DFT results

## near-interface In_Hf in an a-HfO2/a-InGaZnO4 stack, 0.4 Å deep in the a-HfO2 layer measured from interface 1, bonded to 6 O
HSE06 results
remark: one site in one model; shallow levels aren't counted; includes a wider rearrangement of the stack
stable charge state at the VBM of amorphous InGaZnO4: 1 e
thermodynamically stable charge state for EF at the a-InGaZnO4 CBM: -1 e